Within r2SCAN+SOC, Ta on the W site (Ta_W) (site 1 of 2) in W4MoC5 (#187) (sublattice concentration 1/16) (remark: doubtful: it includes the strain energy of another functional's geometry) is found to have an energy of substitution of -0.27 eV. A neutral Sn-on-Si antisite in SnGe2Si3N8 (R-3m) (28-atom cell) was studied in SCAN0, where its calculated largest energy gap near the Fermi level equals 4.204 eV and its calculated E_gap (HOMO-LUMO) equals 4.204 eV. Within SevenNet-l3i5 (machine-learned potential), Si substituting for Sb in La3SbO3 (P-1) (1 in 4) is found to have an energy of substitution of 1.90 eV. Na on the Y site (Na_Y) (site 1 of 2) in cubic yttrium(III) oxide (sublattice concentration 1/16) was studied in MACE-MPA-0+D3(BJ) (machine-learned potential), where its energy of substitution equals 7.23 eV. Within PBEsol, a HfNbAu(1 0 0) slab (#129) (d_slab = 3.4 Å) is found to have a density of electronic states g(E) within roughly 0.2 eV on either side of the Fermi level of 0.951 states/eV per atom. SrLa3Zn2 (P4/mmm) was studied in HSEsol, where its density of electronic states g(E) within roughly 0.2 eV on either side of the Fermi level equals 1.013 states/eV per atom. Within TM, a neutral Ga-site vacancy (V_Ga) (site 2 of 2) in Sc9Ga3O2 (#164) (supercell of 28 atoms) is found to have a density of electronic states g(E) within roughly 0.4 eV on either side of the Fermi level of 0.945 states/eV per atom. an Au5Ag(10-10) slab (#189) (d_slab = 17.2 Å) was studied in PBEsol, where its calculated E_gap equals 0.00 eV.